Calculations on the aqueous cleavage of the Si-O bond of Si(CH2OH)(OH)2-OSiH3 (a cluster model of a low-k film or a silane's monolayer) by HF (3 further explicit waters, etchant at 1 mol/L, associative path) with ωB97M-V/SMD//B3LYP-D4 (remark: this method missed its lab check) yield an electronic energy ΔE of the product complex referenced to the free reactants of -48.4 kJ mol⁻¹.